Simulation summary

At the HSE06 level, MnFe2Ga (space group P4/mmm) shows a mean density of states in a window of roughly ±0.2 eV centred on E_F of 0.351 states/eV per atom, a spin polarization near E_F of -20.29 % and a largest local magnetic moment (spin contribution) of 3.929 μB.